DFT results

[HSE06 ΔSCF on r2SCAN+rVV10 geometries] am-SiO₂ with a surface OH concentration of 4.1 per nm², C atom (in C4H8O; bonded to 2 H and 2 C; C-C 1.52 Å) of reacted butanal (inserted into a surface Si-O bond), adsorbed at an areal density of 0.69/nm² (remark: not checked against measurements; one small patch, and a learned potential made the glass; the surface is metastable, as it has a lower form; other products may be lower): core-level C 1s binding-energy shift (relative to C bonded to 2 H and 2 C in gaseous butanal, 1.52 and 1.52 Å from its heavy neighbours) = -0.68 eV
[HSE06] IGZO (InGaZnO₄) (space group P2/m), Fe_Ga defect, ordered cations, ground-state configuration in each charge state (remark: the supercell may bias an open shell's anisotropy; not checked against measurements): (+1/0) charge transition level above the VBM at -1.5% hydrostatic volume change = 0.656 eV, (+1/0) charge transition level above the VBM at +1.5% hydrostatic volume change = 0.627 eV, ε(+1/0) − E_VBM at -2% biaxial (001) strain = 0.664 eV, ε(+1/0) − E_VBM at +2% biaxial (001) strain = 0.640 eV, defect level E(+1/0) − E_v, uniaxially stressed along [100] to -1% strain = 0.624 eV, defect level E(+1/0) − E_v, uniaxially stressed along [100] to +1% strain = 0.659 eV